First-principles data

rev-vdW-DF2//r²SCAN+rVV10 predicts that the reaction [C6H5N]H* + HfCp2Cl2 → [C6H5N]Hf(C5H5)2Cl* + HCl (HfCp2Cl2 = dichlorobis(cyclopentadienyl)hafnium) at a full inhibitor layer of aniline (bound by aniline → C6H6N* + ½ H2; 2.0 per nm²) on bare W(110) slab (surface cell area 1.48 nm²) (remark: not checked against measurements) has a ΔE<sub>rxn</sub> (separated reactants → adsorbed products) of -0.04 eV and an energy of the separated products relative to the separated reactants of 0.25 eV.